Compound	Space group	System	Method	Remark	Result
Ba2LaCoO6	Fm-3m	-	HSE	-	net spin moment 0.20 Bohr magnetons per atom
Ta3Ni	Pm-3n	-	PET-OMat-S (machine-learned potential)	-	ΔEf -0.07 eV atom⁻¹
TaTi3Co12	Immm	at 1.5 GPa	r²SCAN	doubtful	mean atomic volume 11.8 A^3/atom
FeCo2Ni2Pt	Amm2	Amm2 chemical order, 57% hetero-pairs	GGA-PBEsol	-	mean atomic volume 11.4 A^3/atom
La2NSeF	C2/m	-	PET-MAD-S 1.6 (machine-learned potential)	-	mean atomic volume 22.2 A^3/atom
In4AlSb4As	R3m	-	GGA-PBEsol	-	mean atomic volume 32.2 A^3/atom
InCoSb	F-43m	-	WC	-	ΔEf -0.07 eV atom⁻¹
Li3MgPd4Zn4	Cm	-	HSE	-	N(E) within ~0.4 eV of EF 0.219 states/eV per atom